At the PBE level, Ca3In2 (space group P4/mbm) (on the lattice of Ca3Hg2) (remark: without LO-TO splitting) shows a highest zone-center phonon of 184 cm-1. According to vdW-DF-cx, CuAlNCl (space group #160) has a formation energy of -0.19 eV/atom. According to LDA, MgGeZnO3 (space group P3m1) has a hole mass (harmonic mean over directions) of 2.966 m_e. According to SCAN, HgBi<sub>3</sub> (space group #221) has a density of states within about 0.2 eV of the Fermi level of 0.666 states/eV per atom. According to r²SCAN, PbSiCSn (space group #8) (remark: doubtful: it includes the strain energy of another functional's geometry) has a formation energy of 0.44 eV/atom. At the PBE level, ZnSe (+3% biaxial strain in the (111) plane, other dimensions held) shows a mean distance to the nearest neighbour of 2.510 Å, a shortest distance from Zn to its first shell of neighbours of 2.510 Å and a longest distance from Zn to its first shell of neighbours of 2.542 Å. At the PBEsol level, ordered Ge<sub>0.2</sub>Si<sub>0.8</sub> (space group #160) (-0.75% biaxial strain in the (0001) plane) shows an electron effective mass of 0.26 m_e. At the HSE06@PBE level, a sheet of TlGaS2 (+1% biaxial strain in its plane) shows a calculated band gap of 2.03 eV. In the lab, unstrained BaTiO3 (P4mm) shows a band gap of 3.25 eV. According to PBE0, rhombohedral BaTiO<sub>3</sub> (+2% biaxial strain in the (0001) plane) has a calculated band gap of 4.84 eV. According to PET-MAD-S 1.6 (machine-learned potential), InBAl2N4 (space group Pmm2) has a volume of 10.6 Å³/atom. At the rev-vdW-DF2 level, FeVN<sub>2</sub>Cl<sub>2</sub> (space group #187) shows a volume of 15.3 Å³/atom. At the EAM (force field) level, dhcp Au (+1.5% uniaxial strain along [0001], other dimensions held) shows an energy relative to the unstrained cell of 2.418 meV/atom and a uniaxial stress, positive in tension of 2.999 GPa.